DFT results

Crystal & Symmetry & Theory & Result \\
\hline
BaSr2Pd2 & P4/mbm & r²SCAN & unscreened plasma energy of free electrons 1.98 eV; least unscreened plasma energy over polarisations 1.68 eV; lowest plasmon 6.62 eV; plasmonic quality −ε1/ε2 at 633 nm 0.00; sunlight absorbed by an opaque piece 47 %; daylight through a 10 nm film 34 % \\
Mg3Au7 & C2/m & r²SCAN & unscreened plasma energy of free electrons 7.01 eV; least unscreened plasma energy over polarisations 6.38 eV; plasmonic quality −ε1/ε2 at 633 nm 1.5; sunlight absorbed by an opaque piece 20 %; daylight through a 10 nm film 33 %; width of hyperbolic range 0.00 eV \\